{"formula": "InAl4P2N3", "sg": "R3m", "xc": "r2SCAN", "formation energy [eV atom⁻¹]": -0.72}
{"formula": "BaLaZn4", "sg": "P6/mmm", "xc": "AM05", "formation energy [eV atom⁻¹]": -0.19}